rhombohedral AlInS$_{3}$ (R32)
functional: HSE06@PBE
theoretical min. direct gap: 2.756 eV

rhombohedral Pb$_{2}$NaCsF$_{6}$ (R3)
functional: GGA-PBE
D$_{calc}$: 5.493 g/cm³
average nearest-neighbor distance: 2.492 Å
unit-cell edge length a: 6.528 Å
length of lattice vector c: 16.82 Å
⟨d$_{NN}$⟩ (Na site, 6-fold coordination): 2.456 Å

rhombohedral GaInO$_{3}$ (R$\bar{3}$), at 4 gigapascals
functional: GGA-PBEsol
remark: doubtful
hole effective mass (harmonic mean over directions): 1.701 m_0

double perovskite barium yttrium niobate, -1% biaxial strain parallel to (111)
functional: PET-OMAD-S (machine-learned potential)
strain energy: 2.233 meV/atom
mean biaxial stress (tension positive): -2.403 GPa

monoclinic Pb$_{6}$S$_{3}$SeTe$_{2}$ (C2/m)
functional: PET-OMAD-S (machine-learned potential)
bulk modulus B: 47 GPa

orthorhombic TiHfSr$_{2}$O$_{6}$ (Pmm2), +1.5% biaxial strain parallel to (001)
functional: r²SCAN
remark: doubtful
electron effective mass m*: 1.17 m_0

rhombohedral Cs$_{2}$GeCl$_{3}$I$_{3}$ (R3m), +1.5% [0001] uniaxial strain
functional: GGA-PBEsol
unit-cell edge length a: 7.811 Å
length of lattice vector c: 18.89 Å
D$_{calc}$: 4.121 g/cm³
average nearest-neighbor distance: 2.786 Å
shortest Ge nearest-neighbour distance: 2.312 Å
longest Ge bond length in the first coordination shell: 2.312 Å

orthorhombic HfAl$_{2}$SrO$_{6}$ (Imm2), +1% biaxial strain parallel to (100)
functional: GGA-PBE
theoretical min. direct gap: 4.112 eV

SnGeSi (Cm), +1.6% biaxial strain in the (100) plane
functional: GGA-PBE
V/N: 26.9 Å3/atom

rhombohedral NiCo$_{3}$GeSi$_{3}$ (R3), -1% biaxial strain parallel to (0001)
functional: GGA-PBE
theoretical band gap E$_{g}$: 0.00 eV

CrFeBr6, sheet, -1.6% biaxial strain in its plane
functional: GGA-PBE
remark: not the ground state
electron affinity: 6.05 eV

hexagonal Zn$_{2}$MgO$_{3}$ (P6$_{3}$mc)
functional: GGA-PBEsol
isotropic shear modulus μ (Hill approximation): 42.26 GPa
isotropic Young's modulus in the Voigt–Reuss–Hill (VRH) scheme: 114.8 GPa
elastic stiffness c11: 199.8 GPa
elastic stiffness c12: 116.0 GPa
elastic stiffness c13: 100.9 GPa